First-principles data

Calculations on CHNH* → CH* + NH* on NiAl(110) with non-spin-polarized r2SCAN+rVV10//rev-vdW-DF2 in VASP (remark: the same calculation in rev-vdW-DF2 missed its lab check; these minima needn't be the lowest) yield an ETS − E_min, with min the local minimum just before the transition state of 0.911 eV and a reverse reaction barrier, Eb,rev, from the minimum reached by downhill relaxation from the TS to the product side of 0.779 eV. With non-spin-polarized r2SCAN+rVV10//rev-vdW-DF2 in VASP, we obtain for P-P bond scission in adsorbed P2 to give 2 P* on Rh(211) (remark: the same calculation in rev-vdW-DF2 missed its lab check; these minima needn't be the lowest) an ETS − E_min, with min the local minimum just before the transition state of 0.535 eV and a reverse reaction barrier, Eb,rev, from the minimum reached by downhill relaxation from the TS to the product side of 0.351 eV.